| crystal | system | method | remark | atoms-in-molecules (AIM) charge on Cl in the ground state [e] |
|---|---|---|---|---|
| bare amorphous InGaZnO4 | Cl atom (bonded to O and Zn of the surface) of reacted Cl2 (split into Cl (on Zn) and Cl (on O and Zn)), coverage 0.86 per nm² | r2SCAN on r2SCAN+rVV10 geometries | one small patch, and a learned potential made the glass; other products may be lower | 0.17 |